{"compound": "MgZnTi2O6", "space_group": "R3", "system": "+0.5% biaxial strain in the (0001) plane", "method": "GGA-PBE", "perpendicular strain ε_⊥ along the (0001) normal [%]": -0.359}
{"compound": "4H-carborundum", "space_group": "No. 186", "system": "-0.75% (0001) biaxial strain", "method": "GGA-PBE", "perpendicular strain ε_⊥ along the (0001) normal [%]": 0.143}
{"compound": "trigonal ZrMo₂O₈ (zirconium(IV) molybdate)", "space_group": "No. 164", "system": "-0.75% (0001) biaxial strain", "method": "PBE+D3(BJ)", "perpendicular strain ε_⊥ along the (0001) normal [%]": 2.144}
{"compound": "YScGaN3", "space_group": "P3m1", "system": "-2.4% biaxial strain in the (0001) plane", "method": "GGA-PBEsol", "perpendicular strain ε_⊥ along the (0001) normal [%]": 1.277}
{"compound": "GeBiSbTe4", "space_group": "R3m", "system": "-1.6% biaxial strain in the (0001) plane", "method": "rVV10", "perpendicular strain ε_⊥ along the (0001) normal [%]": 1.667}
{"compound": "trigonal AlGa₂InSe₄", "space_group": "No. 156", "system": "-2% (0001) biaxial strain", "method": "PBE+D3(BJ)", "perpendicular strain ε_⊥ along the (0001) normal [%]": 1.133}
{"compound": "rhombohedral Mo₃Zr₃Si₂", "space_group": "No. 155", "system": "+2% (0001) biaxial strain", "method": "GGA-PBEsol", "perpendicular strain ε_⊥ along the (0001) normal [%]": -1.773}
{"compound": "rhombohedral CuInTe₂ (copper indium ditelluride)", "space_group": "No. 160", "system": "+1.6% (0001) biaxial strain", "method": "GGA-PBEsol", "perpendicular strain ε_⊥ along the (0001) normal [%]": -1.016}